LiSb [#123] by vdW-DF -> volume 23.4 Å³/atom
NiFeMn [#156], -0.75% uniaxial strain along [0001] by GGA-PBEsol -> volume 10.1 Å³/atom
NaY3S3TeSe [P-6] by PET-OMAD-S (machine-learned potential) -> volume 37.4 Å³/atom
NbSi2C2Sn [#44], at 3 GPa by GGA-PBEsol -> volume 14.3 Å³/atom